Calculated properties

When monoclinic MgZr4N6 (C2/m) is calculated with r2SCAN, the density is 5.58 g/cm³, the energy above competing phases is 2 meV/atom and the cohesive energy is 6.57 eV/atom.
We ran r2SCAN on rhombohedral CaYP2 (R-3m) and found that its density is 3.31 g/cm³, its energy above competing phases is 191 meV/atom, its cohesive energy is 4.64 eV/atom and its states at Fermi level is 0.74 per eV per atom.
We ran r2SCAN on rhombohedral Sc2TeS (R3m) and found that its density is 4.89 g/cm³, its energy above competing phases is 41 meV/atom and its states at Fermi level is 0.12 per eV per atom.
We ran r2SCAN on orthorhombic Ti3InO (Cmcm) and found that its density is 6.13 g/cm³, its energy above competing phases is 26 meV/atom, its cohesive energy is 5.13 eV/atom and its states at Fermi level is 0.53 per eV per atom.
When orthorhombic Lu2CrTh3O12 (Cmmm) is calculated with r2SCAN, the density is 8.67 g/cm³, the energy above competing phases is 10 meV/atom and the cohesive energy is 7.13 eV/atom.
Measurements on MoB4 (P63/mmc) find a density of 6.176 g/cm³. When orthorhombic MoB4 (Immm) is calculated with r2SCAN, the density is 5.44 g/cm³, the energy above competing phases is 96 meV/atom, the cohesive energy is 6.25 eV/atom and the states at Fermi level is 0.07 per eV per atom.
Measurements on Al2TiO5 (Cmcm) find a density of 3.77 g/cm³ (theoretical density). When triclinic Al2TiO5 (P-1) is calculated with r2SCAN, the density is 4.05 g/cm³, the energy above competing phases is 16 meV/atom and the cohesive energy is 6.56 eV/atom.
We ran r2SCAN on rhombohedral Na5Ca2N (R-3m) and found that its density is 1.38 g/cm³, its energy above competing phases is 8 meV/atom, its cohesive energy is 2.12 eV/atom and its states at Fermi level is 0.39 per eV per atom.
When trigonal Hf2CI2 (P-3m1) is calculated with r2SCAN+D4, the density is 9.16 g/cm³, the energy above competing phases is 71 meV/atom and the states at Fermi level is 0.13 per eV per atom.
We ran r2SCAN+U on Ba3HgCo2O6 (C2) and found that its density is 6.47 g/cm³.
When trigonal Mg2TiO3 (P-3m1) is calculated with r2SCAN, the density is 4.21 g/cm³, the energy above competing phases is 116 meV/atom, the cohesive energy is 5.57 eV/atom and the states at Fermi level is 0.15 per eV per atom.
We ran r2SCAN on tetragonal BaRe4Si4 (I4/m) and found that its density is 10.18 g/cm³, its energy above competing phases is 138 meV/atom, its cohesive energy is 5.87 eV/atom and its states at Fermi level is 0.66 per eV per atom.